Simulation summary

crystal, space group, case, method, remark, result
m-HfO2, -, "substitutional lithium on the hafnium site (LiHf), charge -1, atom: Li with 5 O at 1.94 to 2.30 Å, part of the defect", r2SCAN, -, ground-state q_Bader(Li) 0.88 e
clean (110) facet of rutile-structured GeO2, -, "reaction Ge* + HCOOH(g) → Ge(HCOO)* + H* (on O) at a top Ge atom (originally bonded to 5 O), simulation cell with a 1.43 nm² cross-section parallel to the surface", r²SCAN+rVV10, not checked against measurements; sensitive to the slab's thickness, reaction energy of the ligand uptake step -2.57 eV
silicon-doped wurtzite GaN (18.8% of the cation sites) with 6.25% compensating cation vacancies, -, "fully relaxed, single Ga36Si9N48 SQS", r²SCAN+rVV10, not checked against measurements, "thickness-extensional coupling factor squared, k_t² 1.9 %"
"dissociative electron ionisation of an isolated Pd(OH)2 molecule into Pd(OH)⁺, neutral OH and 2 outgoing electrons", -, -, B2GP-PLYP-D3(BJ)//ωB97X-D3(BJ), not checked against measurements, thermodynamic energy threshold E_thr at 0 K 11.60 eV
amorphous Ga-Zn oxide (Ga:Zn = 1:2), -, "Zn atom (with a share of the trapped electrons; neighbours O at 2.00, 2.02 and 2.07 Å; nearest metal Ga at 2.38 Å; 3.23 Å from the defect) at interstitial H (charge -1; as a hydroxyl; nearest metals Ga at 2.3 Å, Zn at 2.4 Å, Ga at 2.7 Å, Ga at 2.8 Å and Zn at 2.9 Å)", LAK on r²SCAN geometries, "such values missed their lab check; a learned potential made the glass; metals trap two of the electrons, and in HSE06 such forms are almost never as stable as charge +1", ⁶⁷Zn quadrupolar coupling constant C_Q -25.6 MHz; asymmetry ηQ of the quadrupole coupling tensor 0.67
protolytic ligand substitution of Al(CH3)3(g) with (CH3)3CNH2(g) that produces Al((CH3)3CNH)(CH3)2(g) and releases CH4(g), -, -, ωB97M-V//ωB97X-D3(BJ), -, ΔH_rxn at 298 K -98.3 kJ/mol; reaction free energy ΔG at 100 °C and 1 bar -85.4 kJ/mol; reaction free energy ΔG at 200 °C and 1 bar -81.8 kJ/mol; reaction free energy ΔG at 300 °C and 1 bar -78.1 kJ/mol; reaction free energy ΔG at 400 °C and 1 bar -74.3 kJ/mol
Au2ScAl, Fm-3m, relaxed using the r2SCAN functional, PBEsol + Boltzmann transport with a constant relaxation time, the same calculation in r2SCAN missed its lab check on Hall coefficients for a constant mean free path, low-field ordinary Hall constant at 295 K (positive if hole-like) 0.115 ×10⁻¹⁰ m³/C
Si(OSiH3)3–GeH3 in aqueous solution, -, "starting species, no attack yet on the dash-marked bond", B3LYP-D4/C-PCM, -, length of the Si–Ge bond to the leaving group 2.369 angstrom
the gas-phase dissociative electron attachment e⁻ + ZnEt(OMe) → ZnEt⁻ + OCH3, -, -, CCSD(T)//ωB97X-D3(BJ), not checked against measurements, thermodynamic energy threshold E_thr at 0 K 3.01 eV
the gas-phase dissociative electron attachment e⁻ + GeBrI3 → GeBrI2 + I⁻, -, -, PBE0-D3(BJ)//ωB97X-D3(BJ), not checked against measurements, thermodynamic energy threshold E_thr at 0 K -0.65 eV
gaseous TiF4(SMe2), -, -, PBE0-D3(BJ), -, "smallest Ti-F interatomic distance, central atom to ligand 1.756 angstrom; maximum Ti-F distance between the central atom and its ligands 1.766 angstrom; central-atom-to-ligand Ti-S distance 2.720 angstrom; q(Ti) of the central atom, IAO 1.72 e; QTAIM charge on the central Ti 2.46 e"
"AlN(0001) with a mixed 3:1 NH2:NH3 termination, one group on every top Al atom", -, "reaction Mo(C6H6)2 → Mo(C6H6)* + C6H6, cell footprint 1.00 nm²", optB88-vdW//r²SCAN+rVV10, not checked against measurements; a structure isn't fully relaxed; the polar slab has an unscreened field, reaction energy from the separated reactants to the separated products 0.80 eV
the gas-phase dissociative electron attachment e⁻ + ZnH(OMe) → Zn(OMe) + H⁻, -, -, r²SCAN-D4//ωB97X-D3(BJ), not checked against measurements, thermodynamic energy threshold E_thr at 0 K 2.68 eV
Sc(HPO4)(H2O)5⁺ (aq), -, "pentagonal bipyramidal, singlet, ligand bound by 2 phosphoryl O, protonated at phosphoryl O; ligand, in any protonation state: phosphate", B3LYP-D4/C-PCM with no outer waters, -, bond length from Sc to the ligand's phosphoryl O 2.122 Å; shortest Sc–OH2 bond length 2.176 angstrom; d_max(Sc–OH2) 2.250 angstrom
N_O in amorphous Ga-Zn oxide (Ga:Zn = 2:1), -, at the oxygen site bound to gallium at 1.81 and 1.88 Å and to zinc at 1.99 Å before defect formation, DD-PBE0, "a learned potential made the glass; not checked against measurements, and a related check on crystals missed; a single hole may be bound too weakly; one site in one model", trap depth Ec − Et (0/+1) 2.34 eV; trap depth Ec − Et (−1/0) 1.49 eV; trap level Et − Ev (0/+1) 2.32 eV; trap level Et − Ev (−1/0) 3.17 eV
BaMgGe, P4/nmm, relaxed using the r2SCAN functional, PBEsol, -, "a-axis ρ₀λ figure of merit in the constant-mean-free-path approximation 96.8 ×10⁻¹⁶ Ω m²; ρλ along the c axis at constant λ 220 ×10⁻¹⁶ Ω m²; product of bulk resistivity and electron mean free path ρ0λ (constant λ, conductivity averaged over directions) 119 ×10⁻¹⁶ Ω m²"